Simulation summary

In2Ga3As3Sb2 (space group Cm) was studied in revTPSS (remark: doubtful: it includes the strain energy of another functional's geometry), where its In₅As₃Sb₂–Ga₅As₃Sb₂ mixing energy (Cm endmembers as reference) equals 3.422 meV/atom.